DFT results

r²SCAN+rVV10 run on a free-standing (110) film of 6 cation layers cut from tetragonal (P42/nmc) HfO2, indexed on a 3.6 × 3.6 × 5.2 Å cell, with 2 HF taken up on each face per 26 Å² cell (remark: not checked against measurements; it may have no barrier to the lower form; only metastable) finished: effective coordination number in cation layer 1 (counted from the surface, mean of both faces) = 7.6, effective coordination number in cation layer 2 (counted from the surface, mean of both faces) = 6.4, effective coordination number in cation layer 3 (counted from the surface, mean of both faces) = 6.8
r²SCAN+rVV10 run on a free-standing (001) film of 8 cation layers cut from polar orthorhombic (Pca21) Hf0.5Zr0.5O2, polar axis c, Hf and Zr in alternate planes, with 1 × (F⁻ added on the positive face and O replaced by F on the negative face) per 26 Å² cell (remark: not checked against measurements) finished: effective coordination number in cation layer 1 (counted from the polarization's positive face) = 5.3, effective coordination number in cation layer 2 (counted from the polarization's positive face) = 6.9, effective coordination number in cation layer 3 (counted from the polarization's positive face) = 6.8, effective coordination number in cation layer 4 (counted from the polarization's positive face) = 6.8, effective coordination number in cation layer 5 (counted from the polarization's positive face) = 6.8, effective coordination number in cation layer 6 (counted from the polarization's positive face) = 6.8
r²SCAN+rVV10 run on a free-standing (100) film of 6 cation layers cut from rutile (P42/mnm) TiO2, 2×2 cell, with 3 × (O replaced by NH) on each face per 54 Å² cell (remark: not checked against measurements; sensitive to the arrangement of H) finished: effective coordination number in cation layer 1 (counted from the face with the higher vacuum level) = 4.6, effective coordination number in cation layer 2 (counted from the face with the higher vacuum level) = 5.8, effective coordination number in cation layer 3 (counted from the face with the higher vacuum level) = 5.9, effective coordination number in cation layer 4 (counted from the face with the higher vacuum level) = 5.9, effective coordination number in cation layer 5 (counted from the face with the higher vacuum level) = 5.8, effective coordination number in cation layer 6 (counted from the face with the higher vacuum level) = 4.6
r²SCAN+rVV10 run on free-standing ZrO2 slab (parent phase: antipolar orthorhombic Pbca, orientation: (201), cation layers: 5), pristine surface, indexed using lattice parameters 10.1, 5.3 and 5.1 Å (remark: not checked against measurements; it may have no barrier to the lower form; only metastable) finished: effective coordination number in cation layer 1 (counted from the face with the higher vacuum level) = 5.3, effective coordination number in cation layer 2 (counted from the face with the higher vacuum level) = 6.4, effective coordination number in cation layer 3 (counted from the face with the higher vacuum level) = 6.8, effective coordination number in cation layer 4 (counted from the face with the higher vacuum level) = 6.5, effective coordination number in cation layer 5 (counted from the face with the higher vacuum level) = 4.9
r²SCAN+rVV10 run on free-standing rock-salt (Fm-3m) MgO(110) slab with 10 cation layers, uncapped, biaxial strain: -2% (remark: not checked against measurements) finished: effective coordination number in cation layer 1 (counted from the surface, mean of both faces) = 4.0, effective coordination number in cation layer 2 (counted from the surface, mean of both faces) = 5.9, effective coordination number in cation layer 3 (counted from the surface, mean of both faces) = 6.0, effective coordination number in cation layer 4 (counted from the surface, mean of both faces) = 6.0, effective coordination number in cation layer 5 (counted from the surface, mean of both faces) = 6.0
r²SCAN+rVV10 run on isolated slab of 6 cation layers cleaved from bulk rutile GeO2 (P42/mnm) along the (101) plane, double-sided adsorption, 5 H2O per side per (2×1) cell of 46 Å² (remark: not checked against measurements) finished: effective coordination number in cation layer 1 (counted from the surface, mean of both faces) = 6.0, effective coordination number in cation layer 2 (counted from the surface, mean of both faces) = 6.0, effective coordination number in cation layer 3 (counted from the surface, mean of both faces) = 6.0